First-principles data

Q: What does PBEsol give for the (001) face of Ga₄Ni₃ in C2/m (thickness t = 4.6 Å)?
A: The mean nearest-neighbor separation is 2.381 Å, the slab thickness between the outermost nuclei is 2.808 Å and the shortest interatomic distance is 2.360 Å.

Task: estimate the PBEsol result for an ultrathin sheet of SnZrHfSe₆.
Answer: CBM depth below vacuum 5.34 eV